First-principles data

a single H adatom on Al(100)
functional: r2SCAN+rVV10
distance to the closest Al atom at the energetically most favorable site: 1.77 angstrom
vertical distance above the outermost atom of the clean surface, at the minimum-energy site: 1.04 angstrom
absolute Hirshfeld spin moment of the adatom at its most stable site: 0.00 Bohr magnetons